Simulation summary

Compound, Case, Functional, Remark, Result
oxygen vacancy near the a-Al2O3/a-InGaZnO4 interface, "1.6 Å into the amorphous InGaZnO4 from interface 2, total charge 0, reaction: the O vacancy + H2 → 2 H on its cations", r2SCAN+rVV10, one path at one site in one model; not checked against measurements, "E_a,fwd 1.19 eV; backward barrier 0.94 eV; energy of the final state relative to the initial state 0.25 eV"
dangling bond of Si3≡C• type near the SiO2 interface with both polar faces of 4H-SiC (model 3), "0.8 Å into the 4H-SiC from interface 2, the C face, (000-1), of 4H-SiC against SiO2, total charge 0, reaction: C-H → bare C + H in a nearby bond", HISS, one path at one site in one model; the bonds that change differ from those named; the same calculation in HSE06 missed its lab check, "E_a,fwd 3.95 eV; backward barrier 0.47 eV; energy of the final state relative to the initial state 3.48 eV"
O vacancy near the interface of HfO2 on SiO2 on Si(110), "1.9 Å into the amorphous SiO2 from interface 1, the upper (110) face of Si against SiO2, total charge 0, reaction: Si-Si + H2 → Si-H + H-Si", r2SCAN, one path at one site in one model; not checked against measurements, "E_a,fwd 1.72 eV; backward barrier 2.23 eV; energy of the final state relative to the initial state -0.51 eV"
silicon dangling bond back-bonded to three silicon atoms near the interface of HfO2 with Si(001), "0.7 Å into the Si from interface 2, the lower (001) face of Si against HfO2, total charge 0, reaction: Si-H → bare Si + H in a nearby bond", r2SCAN, one path at one site in one model; the same calculation in HSE06 missed its lab check, "E_a,fwd 1.82 eV"